Crystal	System	Functional	Remark	Result
aqueous cleavage of the Ge-O bond of Ge(OH)3-OSiH3 (a cluster model of SiGe's oxide) by water (helped by NH3)	microsolvated by 3 extra waters, 1 mol/L etchant, associative route	ωB97M-V/SMD//B3LYP-D4	this method missed its lab check	largest free energy barrier at 25 °C measured from the reactants or any preceding minimum 41.4 kJ mol⁻¹; lg(k/s⁻¹) per bond from Eyring theory at 25 °C and c(etchant) = 1 mol/L 5.5; log10 of the bimolecular Eyring rate constant per bond (L mol⁻¹ s⁻¹, 25 °C, dilute limit) 5.5
the aqueous cleavage of the Si-Ge bond of Si(GeH3)3-GeH3 (a cluster model of SiGe) by F⁻	3 further explicit waters, etchant at 1 mol/L, associative path	r2SCAN-D4/SMD//B3LYP-D4	this method missed its lab check; ωB97M-V's barriers for Ge and SiGe are far above those from measured etch rates	largest free energy barrier at 25 °C measured from the reactants or any preceding minimum 102.4 kJ mol⁻¹; lg(k/s⁻¹) per bond from Eyring theory at 25 °C and c(etchant) = 1 mol/L -5.2
aqueous cleavage of the Si-C bond of Si(OH)3-C2H5 (a cluster model of a low-k film, as made or after a plasma) by HF	3 further explicit waters, etchant at 1 mol/L, an alternative to the lowest path found, dissociative path	PBE0-D3(BJ)/SMD//B3LYP-D4	this method missed its lab check; a structure keeps a stray imaginary mode	largest free energy barrier at 25 °C measured from the reactants or any preceding minimum 164.2 kJ mol⁻¹
aqueous cleavage of the Ge-Ge bond of Ge(GeH3)(OH)2-GeH3 (a cluster model of germanium) by HF with acetic acid	with 3 extra water molecules treated explicitly, 1 mol L⁻¹ preassembled etchant, via an associative pathway	r2SCAN-D4/SMD//B3LYP-D4	this method missed its lab check; ωB97M-V's barriers for Ge and SiGe are far above those from measured etch rates	largest free energy barrier at 25 °C measured from the reactants or any preceding minimum 123.2 kJ mol⁻¹; log10 of the Eyring rate constant per bond (s⁻¹) at 25 °C and 1 M preassociated etchant -8.8
HF-induced Si–Si bond scission in the silicon model cluster Si(SiH3)F2–SiH3 in the aqueous phase	6 additional explicit waters, etchant concentration 1 mol/L, associative mechanism, alternative to the lowest-energy path located	ωB97M-V/C-PCM//B3LYP-D4	this method missed its lab check	largest free energy barrier at 25 °C measured from the reactants or any preceding minimum 91.4 kJ mol⁻¹
aqueous oxidation of the Si-H bond of Si(SiH3)3-H (a cluster model of silicon) by H2O2 with F⁻	3 further explicit waters, etchant at 1 mol/L, its parts already together, an alternative to the lowest path found, multistep oxidation	r2SCAN-D4/SMD//B3LYP-D4	this method missed its lab check	largest free energy barrier at 25 °C measured from the reactants or any preceding minimum 88.9 kJ mol⁻¹
the aqueous cleavage of the Si-O bond of Si(OH)2-O in the ring Si(OH)2O(Si(OH)2O)2 (a cluster model of strained SiO2) by water (helped by H3PO4)	3 further explicit waters, etchant at 1 mol/L, an alternative to the lowest path found, direct path with no adduct	PBE0-D3(BJ)/SMD//B3LYP-D4	this method missed its lab check	largest free energy barrier at 25 °C measured from the reactants or any preceding minimum 81.9 kJ mol⁻¹
the aqueous cleavage of the Si-O bond of Si(OH)2F-OSi(OH)3 (a cluster model of SiO2) by OH⁻	2 further explicit waters, etchant at 1 mol/L, associative path	r2SCAN-D4/SMD//B3LYP-D4	this method missed its lab check	largest free energy barrier at 25 °C measured from the reactants or any preceding minimum 37.8 kJ mol⁻¹; lg(k/s⁻¹) per bond from Eyring theory at 25 °C and c(etchant) = 1 mol/L 6.2
the aqueous cleavage of the Si-O bond of SiH2(OSiH3)-OSiH3 (a cluster model of hydrogen silsesquioxane) by HF with H3O⁺	3 further explicit waters, etchant at 1 mol/L, its parts already together, associative path	PBE0-D3(BJ)/SMD//B3LYP-D4	this method missed its lab check	largest free energy barrier at 25 °C measured from the reactants or any preceding minimum 65.1 kJ mol⁻¹; log10 of the Eyring rate constant per bond (s⁻¹) at 25 °C and 1 M preassociated etchant 1.4
Si–Si bond cleavage in the silicon cluster model Si(SiH3)2(OH)-SiH3 by HF and H3O⁺ in aqueous solution	with 3 extra water molecules treated explicitly, 1 mol L⁻¹ preassembled etchant, via an associative pathway	r2SCAN-D4/SMD//B3LYP-D4	this method missed its lab check	largest free energy barrier at 25 °C measured from the reactants or any preceding minimum 125.9 kJ mol⁻¹; log10 of the Eyring rate constant per bond (s⁻¹) at 25 °C and 1 M preassociated etchant -9.3
aqueous cleavage of the Si-H bond of SiH-H on an edge of a ten-atom cage cut from silicon and capped with H, as on a (100) face (a cluster model of silicon) by water	3 additional explicit water molecules, pure water, direct pathway without an adduct	ωB97M-V/C-PCM//B3LYP-D4	this method missed its lab check	largest free energy barrier at 25 °C measured from the reactants or any preceding minimum 144.4 kJ mol⁻¹; log10(k_Eyring/s⁻¹) per bond at 25 °C in pure water -12.5
aqueous cleavage of the Si-Si bond of SiH2(OH)-SiH2PH2 (a cluster model of phosphorus-doped silicon) by F⁻	microsolvated by 3 extra waters, 1 mol/L etchant, associative route	DLPNO-CCSD(T)/CBS//B3LYP-D4 plus ωB97M-V/SMD solvation	this method missed its lab check	largest free energy barrier at 25 °C measured from the reactants or any preceding minimum 57.4 kJ mol⁻¹; lg(k/s⁻¹) per bond from Eyring theory at 25 °C and c(etchant) = 1 mol/L 2.7
HF2⁻-induced splitting of Ge(SiH3)(OH)2-SiH3 (SiGe model cluster) at its Ge–Si bond under aqueous conditions	microsolvated by 3 extra waters, 1 mol/L etchant, associative route	LC-ωPBE-D3(BJ)/SMD//B3LYP-D4	this method missed its lab check; ωB97M-V's barriers for Ge and SiGe are far above those from measured etch rates	largest free energy barrier at 25 °C measured from the reactants or any preceding minimum 149.5 kJ mol⁻¹; lg(k/s⁻¹) per bond from Eyring theory at 25 °C and c(etchant) = 1 mol/L -13.4
aqueous cleavage of the Ge-O bond of Ge(GeH3)3-OH (a cluster model of germanium) by H2O2 (keeping its O-O bond)	microsolvated by 3 extra waters, 1 mol/L etchant, associative route	PBE0-D3(BJ)/SMD//B3LYP-D4	this method missed its lab check	largest free energy barrier at 25 °C measured from the reactants or any preceding minimum 101.4 kJ mol⁻¹; lg(k/s⁻¹) per bond from Eyring theory at 25 °C and c(etchant) = 1 mol/L -5.0
Si-C bond breaking by F⁻ in the water-solvated Si(OSiH3)2(OH)-CH3 cluster model of a low-dielectric-constant organosilicate	microsolvated by 3 extra waters, 1 mol/L etchant, associative route	LC-ωPBE-D3(BJ)/SMD//B3LYP-D4	this method missed its lab check	largest free energy barrier at 25 °C measured from the reactants or any preceding minimum 184.7 kJ mol⁻¹; lg(k/s⁻¹) per bond from Eyring theory at 25 °C and c(etchant) = 1 mol/L -19.6
aqueous-phase oxidation of SiF3-SnH3 (a cluster representing SiGeSn) at the Si-Sn bond by the HO2⁻ ion	with 3 more explicit water molecules and 1 mol dm⁻³ etchant, oxidation in more than one step, not the most favourable route found	PBE0-D3(BJ)/SMD//B3LYP-D4	this method missed its lab check; rough, as a constrained structure stands in for a saddle	largest free energy barrier at 25 °C measured from the reactants or any preceding minimum 41.0 kJ mol⁻¹